Simulation summary

crystal  symmetry  system  method  result
HfZr₂CN₂  I4mm  -  r2SCAN+SOC  DOS near EF (about ±0.2 eV) 0.250 states/eV per atom
TiTa2Nb3  P4/mmm  -  OFR2  DOS near EF (about ±0.2 eV) 1.659 states/eV per atom
Ti₂SSeTe₂  P3m1  (0001) plane strained biaxially by -2.4%  HSE06  DOS near EF (about ±0.2 eV) 0.315 states/eV per atom
rock-salt ZrC  Fm3̄m  -  LDA+SOC  DOS near EF (about ±0.2 eV) 0.152 states/eV per atom; ⟨vF⟩ 5.358 10⁵ m/s